Computed values

When B diffusion along the Σ7 (321)[-111] symmetric tilt grain boundary in bcc W is calculated with RPBE (remark: the same calculation in r2SCAN missed its lab check), the segregation energy from its most stable site in bulk W (negative if bound) is -3.22 eV.